Computed values

Within DFT-r2SCAN, Ca2MgO3 [Immm] is found to have an enthalpy of formation of -3.04 eV per atom.